Computed values

compound	system	functional	remark	segregation energy E_seg (zero: solute substituting in bulk NiSi, negative: bound) [eV]
P substitution for Si at the (111) TB in MnP-type NiSi	substituting for Si 1.6 Å from the boundary plane, one solute atom per 1.14 nm²	r2SCAN	not checked against measurements	-0.24